First-principles data

- trigonal BaMgAg$_2$In$_2$ (P-3m1, no. 164): r²SCAN ρλ along the c-axis 73.33 10⁻¹⁶ Ω m²
- tetragonal LaPtGa$_3$ (I4mm, no. 107): r²SCAN ρλ along the c-axis 18.19 10⁻¹⁶ Ω m²
- hexagonal MgRh$_5$ (P-62m, no. 189), cell parameters taken from MgCu$_5$: r²SCAN ρλ along the c-axis 11.32 10⁻¹⁶ Ω m²
- tetragonal BaAuMg$_2$Si (I4mm, no. 107): r²SCAN ρλ along the c-axis 16.85 10⁻¹⁶ Ω m²
- hexagonal LaPt$_2$Ag$_3$ (P6/mmm, no. 191): r²SCAN ρλ along the c-axis 10.99 10⁻¹⁶ Ω m²
- tetragonal ZrNi$_2$Si$_2$ (I4/mmm, no. 139): r²SCAN ρλ along the c-axis 7.128 10⁻¹⁶ Ω m²
- tetragonal Rh$_5$Pt (P4/mmm, no. 123): GGA-PBEsol ρλ along the c-axis 4.111 10⁻¹⁶ Ω m²
- tetragonal SrCdIn$_2$Sn (I4mm, no. 107): GGA-PBEsol ρλ along the c-axis 49.61 10⁻¹⁶ Ω m²
- CaCu2P2 (P-3m1): r²SCAN ρλ along the c-axis 24.25 10⁻¹⁶ Ω m²
- rhombohedral Ta$_4$Mo (R-3m, no. 166): r²SCAN ρλ along the c-axis 7.110 10⁻¹⁶ Ω m²
- rhombohedral Hf$_2$CSe (R3m, no. 160): r²SCAN ρλ along the c-axis 66.09 10⁻¹⁶ Ω m²
- hexagonal LaPt$_4$Ag (P-6m2, no. 187): r²SCAN ρλ along the c-axis 16.60 10⁻¹⁶ Ω m²